DFT results

crystal & symmetry & functional & lowest direct band-to-band transition energy minus band gap in DD-r2SCANH [eV] \\
\hline
AgCuSb$_{2}$S$_{4}$ & Pmn2$_{1}$, #31 & DD-r2SCANH with spin-orbit coupling & 0.03 \\
hexagonal Y2O2S & P-3m1 & DD-r2SCANH with spin-orbit coupling & 0.24 \\